SevenNet-l3i5 (machine-learned potential) predicts that Si5C3SnGe (space group Cm) has an E_form of 0.1 eV atom⁻¹.
TM gives rhombohedral Ba2GeAl (space group R3m, no. 160) an E_form of -0.4 eV atom⁻¹.